DFT results

When intermetallic W2FePt9 [P4/mmm] is calculated with PET-OMat-S (machine-learned potential), the formation energy from the elements is -0.17 eV/atom. We ran r²SCAN on intermetallic MnAu3Ga [P21/m] and found that its mean atomic volume is 16.7 Å3/atom. We ran LDA on TcF6 [R-3] (at 2 GPa) and found that its mean atomic volume is 11.2 Å3/atom. When C18H10Cl2 [P-1] (at 2 GPa) is calculated with HISS (remark: doubtful), the me* is 3.50 mₑ. When intermetallic W5Mo7 [P2/m] ((001) plane strained biaxially by -1%) is calculated with EAM (force field), the mean atomic volume is 15.6 Å3/atom. We ran PBEsol on SrAg2S2 (strontium silver sulfide) [P-3m1] and found that its mean atomic volume is 21.3 Å3/atom. When C4N5O3 [P-1] (at 4.5 GPa) is calculated with r²SCAN+D3(BJ), the density of states within about 0.4 eV of the Fermi energy is 0.192 states/eV per atom. When PtVSe2Te2 [P3m1] is calculated with rev-vdW-DF2, the density of states within about 0.2 eV of the Fermi energy is 0.537 states/eV per atom, the spin polarisation in the vicinity of the Fermi level is 68.32 % and the largest local spin magnetic moment μ_spin is 1.539 Bohr magnetons.